{"compound": "amorphous HfO2 with 6.7×10¹⁴ F atoms/cm²", "system": "etch step *HfF5 + HCl(g) → *HfF5-Cl + H (on 1 O) (HCl splitting its H-Cl bond), at a site where one Hf atom starts bonded to F at 1.89, F at 2.06, F at 2.09, F at 2.15, F at 2.16, O at 1.96 Å, 1.19 nm² cell", "method": "ωB97M-V//r²SCAN+rVV10", "remark": "not checked against measurements; one patch of a glass that a learned potential made; one site of one small amorphous model; the surface is metastable, as it has a lower form", "reactant adsorption energy before reaction (negative means binding) [eV]": -0.35, "energy of reaction, separated reactants to product [eV]": -0.37}
{"compound": "dimerized Si0.5Ge0.5(100)-(2×1) with all dimer atoms singly capped by hydrogen", "system": "etch step (*GeH)(*Si)2SiH + H2O(g) → (*GeH)(*Si)SiH(OH) + *SiH (H2O breaking the Si-Si back bond), at the Si that starts bonded to H at 1.49, Si at 2.35, Si at 2.36 and Ge at 2.46 Å, whose 2.36 Å bond breaks, 1.22 nm² cell", "method": "r²SCAN+rVV10", "remark": "not checked against measurements; one random arrangement of the alloy", "E_ads of the reactant (negative if bound) [eV]": -0.25, "relative energy of the product (separated reactants = 0) [eV]": -0.18, "reaction energy at the most favourable site found (product relative to separated reactants) [eV]": -0.23}
{"compound": "α-cristobalite SiO2(101) with 4.9 single silanols per nm²", "system": "reaction O-Si(nPr)(OMe)2* + H → O-Si(nPr)(OMe)* + MeOH (ligand's removal by a hydrogen atom; following O-H* + Si(nPr)(OMe)3 → O-Si(nPr)(OMe)2* + MeOH; the grafted Si is bonded to one O of the surface), 1.63 nm² cell", "method": "HSE06-D3(BJ)//r²SCAN+rVV10", "remark": "not checked against measurements", "reactant adsorption energy (negative if bound) [eV]": -0.02, "reaction energy from separated reactants to separated products [eV]": 0.81, "energy of reaction from isolated reactants to adsorbed products, before any product desorbs [eV]": 0.46, "desorption energy of the gaseous product [eV]": 0.35}
{"compound": "amorphous InGaZnO4 with 6.9×10¹⁴ OH/cm²", "system": "reaction O-SiH2(NEt2)* + H2O → O-SiH2(OH)* + HNEt2 (co-reactant's ligand exchange; following O-H* + SiH2(NEt2)2 → O-SiH2(NEt2)* + HNEt2; the grafted Si is bonded to one O of the surface), 1.16 nm² cell", "method": "ωB97M-V//r²SCAN+rVV10", "remark": "not checked against measurements; one patch of a glass that a learned potential made", "reactant adsorption energy (negative if bound) [eV]": -0.78, "reaction energy from separated reactants to separated products [eV]": -0.27, "E_rxn at the most stable site found (separated products vs. separated reactants) [eV]": -0.41, "energy of reaction from isolated reactants to adsorbed products, before any product desorbs [eV]": -1.02, "desorption energy of the gaseous product [eV]": 0.75}
{"compound": "otherwise Cl-passivated Ge(001)-2×1 surface", "system": "reaction PH3(g) → PH2* + H* (dissociative adsorption) at the two atoms of one dimer (bare Ge and bare Ge), 2.56 nm² cell", "method": "r²SCAN+rVV10", "remark": "not checked against measurements", "reactant adsorption energy (negative if bound) [eV]": -1.50, "product energy referenced to the separated reactants [eV]": -1.77}
{"compound": "amorphous Si3N4 with surface concentrations [F] = 4.3 nm⁻² and [NH] = 4.3 nm⁻²", "system": "etch step (*N)SiF3 + HCl(g) → *NH + SiClF3(g) (HCl breaking the last Si-N back bond; once the site has reacted with 2 HF), at the Si that starts bonded to F at 1.57, F at 1.57, F at 1.58 and N at 1.68 Å, whose 1.68 Å bond breaks, 1.16 nm² cell", "method": "RPBE//r²SCAN+rVV10", "remark": "not checked against measurements; one patch of a glass that a learned potential made; one site of one small amorphous model; the reference surface relaxed to a lower form; the surface is metastable, as it has a lower form", "E_ads of the reactant (negative if bound) [eV]": 0.02}
{"compound": "H-Si(111) surface", "system": "reaction SiHCl(g) + H* → SiH2Cl* (insertion in a surface bond) at a surface Si atom, 1.15 nm² cell", "method": "HSE06-D3(BJ)//r²SCAN+rVV10 with a CCSD(T) cluster correction", "remark": "not checked against measurements", "E_ads before reaction (negative = bound) [eV]": -0.53, "final-state energy referenced to the separated reactants [eV]": -2.45}
{"compound": "α-AlF3(01-12) at its sixfold site", "system": "ligand transfer F* + BCl3 → Cl* + BFCl2, which hands Cl to a top Al atom (originally bonded to 6 F; already with 2 Cl in place of as many F), 1.92 nm² cell", "method": "RPBE//r²SCAN+rVV10", "remark": "not checked against measurements", "reactant adsorption energy before reaction (negative means binding) [eV]": 0.17, "energy of reaction from the isolated reactants to the adsorbed products, without desorption [eV]": 2.03}